With SG4, we obtain for La9Fe2Sn3 in P-3m1 a density of states within about 0.4 eV of the Fermi energy of 0.774 states/eV per atom. With SCAN, we obtain for orthorhombic In₅Ni in Pmma, orthorhombic a density of states within about 0.4 eV of the Fermi energy of 0.379 states/eV per atom. Calculations on tetragonal Mo₂NbO₆ in P4₂/mnm, tetragonal (+3% biaxial strain in the (100) plane, other dimensions held) with DFT (PBEsol) yield a density of states within about 0.4 eV of the Fermi energy of 0.401 states/eV per atom, an energy relative to the unstrained structure of 29.10 meV/atom and a mean in-plane normal stress in the tension-positive convention of 13.56 GPa. With DFT (r2SCAN), we obtain for CsUTiTe5 in Pmma (+1.6% biaxial strain in the (001) plane) a density of states within about 0.4 eV of the Fermi energy of 0.526 states/eV per atom, a spin polarization around the Fermi energy of 44.86 %, a largest single-site spin moment (m_max) of 2.268 μB and a mean in-plane normal stress in the tension-positive convention of 0.748 GPa. Calculations on BaGe6 in Cmcm with hybrid DFT (HSE06) yield a density of states within about 0.4 eV of the Fermi energy of 0.220 states/eV per atom. Calculations on monoclinic AlBi₄InSe₈ in P2/m, monoclinic (-2% uniaxial strain along [100]) with DFT (r2SCAN) yield a density of states within about 0.4 eV of the Fermi energy of 0.354 states/eV per atom, an energy relative to the unstrained structure of 1.259 meV/atom and a uniaxial stress (tension positive) of -0.744 GPa. Calculations on hexagonal Nb₃O₆Sn in P6₃22, hexagonal with DFT (r2SCAN) yield a density of states within about 0.4 eV of the Fermi energy of 0.437 states/eV per atom. With hybrid DFT (HSE06), we obtain for Zr4HfAlN6 in C2/m a density of states within about 0.4 eV of the Fermi energy of 0.207 states/eV per atom. Calculations on trigonal SSeTa in P-3m1, trigonal (on the lattice of ZrSeS) with r²SCAN+D3(BJ) yield a density of states within about 0.4 eV of the Fermi energy of 0.701 states/eV per atom. With DFT (PBEsol), we obtain for MnFe2Pt9 in P4/mmm (remark: not the ground state) a density of states within about 0.4 eV of the Fermi energy of 0.957 states/eV per atom, a spin polarization around the Fermi energy of -24.32 %, a Voigt–Reuss–Hill shear modulus of 100.1 GPa, a VRH Young's modulus of 265.5 GPa, a c11 of 351.4 GPa and a c12 of 209.4 GPa. Calculations on orthorhombic C₅GeSi₄Sn₂ in Pmm2, orthorhombic (at 5 GPa) with DFT-LDA yield a density of states within about 0.4 eV of the Fermi energy of 0.074 states/eV per atom. With DFT (r2SCAN), we obtain for orthorhombic IrO₈Ti₂W in Cmm2, orthorhombic (+0.75% uniaxial strain along [001]) a density of states within about 0.4 eV of the Fermi energy of 0.239 states/eV per atom, an energy relative to the unstrained structure of 0.457 meV/atom and a uniaxial stress (tension positive) of 1.886 GPa. Calculations on Nb2MoReSe8 in P3m1 (-1% biaxial strain in the (0001) plane) with r²SCAN+rVV10 yield a density of states within about 0.4 eV of the Fermi energy of 0.517 states/eV per atom, an energy relative to the unstrained structure of 2.993 meV/atom and a mean in-plane normal stress in the tension-positive convention of -2.157 GPa. With DFT (PBEsol), we obtain for monoclinic Al₂Cd₅ in C2/c, monoclinic a density of states within about 0.4 eV of the Fermi energy of 0.343 states/eV per atom. With DFT-LDA, we obtain for monoclinic Pt₂Se₈SnTa in P2/m, monoclinic a density of states within about 0.4 eV of the Fermi energy of 0.289 states/eV per atom. Calculations on Sc8TeO3 in I4mm with DFT (r2SCAN) yield a density of states within about 0.4 eV of the Fermi energy of 0.880 states/eV per atom. Calculations on tetragonal Co₈Ta₂TiW in P-4m2, tetragonal with DFT (PBEsol) yield a density of states within about 0.4 eV of the Fermi energy of 1.462 states/eV per atom, a spin polarization around the Fermi energy of -11.16 % and a largest single-site spin moment (m_max) of 0.370 μB. With optB88-vdW, we obtain for rhombohedral Te₃Y₈ in R-3m, rhombohedral (at 8 GPa) a density of states within about 0.4 eV of the Fermi energy of 1.016 states/eV per atom. Calculations on monoclinic IrSbTe in P2₁/c, monoclinic with mBEEF yield a density of states within about 0.4 eV of the Fermi energy of 0.073 states/eV per atom. Calculations on cubic Ge₆Ir₇Zr₄ in Im-3m, cubic (on the lattice of Zr4Co7Ge6) with TPSS yield a density of states within about 0.4 eV of the Fermi energy of 0.249 states/eV per atom. Calculations on Nb6Fe7 in R-3m (at 4 GPa) with HISS yield a density of states within about 0.4 eV of the Fermi energy of 0.541 states/eV per atom, a spin polarization around the Fermi energy of 32.18 % and a largest single-site spin moment (m_max) of 2.962 μB. Calculations on trigonal S₅Se₂TeZr₄ in P3m1, trigonal (at 2 GPa) with GFN1-xTB (tight binding) (remark: doubtful: it relaxed to a cell whose proportions differ from the given one's by over 8%) yield a density of states within about 0.4 eV of the Fermi energy of 0.885 states/eV per atom. Calculations on TaWN2 in P-3m1 with DFT (r2SCAN) yield a density of states within about 0.4 eV of the Fermi energy of 0.353 states/eV per atom. With EV93, we obtain for tetragonal O₈SnSr₄W in P4/mmm, tetragonal a density of states within about 0.4 eV of the Fermi energy of 0.190 states/eV per atom. With PBEsol+D3(BJ)-ATM, we obtain for ZrB12 in Fm-3m a density of states within about 0.4 eV of the Fermi energy of 0.099 states/eV per atom. With hybrid DFT (HSE06), we obtain for orthorhombic Ag₆HfMg₃Ti₂ in Cmmm, orthorhombic (+2% uniaxial strain along [100], other dimensions held) a density of states within about 0.4 eV of the Fermi energy of 0.439 states/eV per atom, a spin polarization around the Fermi energy of 8.47 % and a largest single-site spin moment (m_max) of 1.215 μB. With DFT (PBEsol), we obtain for monoclinic Ag₂Au₇In₂ in C2/m, monoclinic (+0.5% uniaxial strain along [001]) a density of states within about 0.4 eV of the Fermi energy of 0.312 states/eV per atom. With DFT (PBEsol), we obtain for monoclinic Ni₆Rh₃TaV₂ in C2/m, monoclinic (+1.5% biaxial strain in the (100) plane) a density of states within about 0.4 eV of the Fermi energy of 0.964 states/eV per atom, an energy relative to the unstrained structure of 8.157 meV/atom and a mean in-plane normal stress in the tension-positive convention of 6.922 GPa. Calculations on monoclinic Ga₅Ir₂ in C2/c, monoclinic (-1% uniaxial strain along [010]) with DFT (r2SCAN) yield a density of states within about 0.4 eV of the Fermi energy of 0.167 states/eV per atom, an energy relative to the unstrained structure of 0.955 meV/atom and a uniaxial stress (tension positive) of -1.861 GPa. Calculations on trigonal Cu₂InSn in P-3m1, trigonal (P-3m1 order with 75% unlike pairs) with DFT (r2SCAN) yield a density of states within about 0.4 eV of the Fermi energy of 0.325 states/eV per atom and an energy difference ΔE with respect to the P-3m1 arrangement having 50% dissimilar-atom pairs of -2.461 meV/atom. Calculations on orthorhombic CoNi₃Si₄ in Pmc2₁, orthorhombic (-3% biaxial strain in the (001) plane) with DFT (PBEsol) yield a density of states within about 0.4 eV of the Fermi energy of 0.283 states/eV per atom, an energy relative to the unstrained structure of 19.30 meV/atom and a mean in-plane normal stress in the tension-positive convention of -9.167 GPa. Calculations on tetragonal Hf₂InSc₄Tl in P4/mmm, tetragonal (-0.75% biaxial strain in the (001) plane) with HSE12s yield a density of states within about 0.4 eV of the Fermi energy of 0.813 states/eV per atom, an energy relative to the unstrained structure of 0.623 meV/atom and a mean in-plane normal stress in the tension-positive convention of -0.453 GPa.